Computed values

tantalum pentoxide (110) (C2/c)/potassium bromide (100) (Fm-3m) was studied in r2SCAN+rVV10, where its W_sep equals 0.598 J m⁻², its minimum distance across the interface d_min equals 2.56 Å and its interface dipole potential equals 1.31 eV.
P-6m2 WC(10-10) on F-43m GaAs(100) was studied in r2SCAN+rVV10, where its minimum distance across the interface d_min equals 2.04 Å and its interface dipole potential equals -0.151 eV.
Sr₂PdSn₆ (Cmce, orthorhombic) was studied in GGA-PBEsol, where its net magnetic moment μ equals 0.00 Bohr magnetons per atom.
the MoSeTe/MoₓW₁₋ₓS₂ (x = 0.5) vdW heterojunction was studied in r2SCAN+rVV10, where its interlayer binding energy equals 17.6 meV/Å^2, its van der Waals gap equals 3.67 Å and its interface dipole energy equals -0.0966 eV.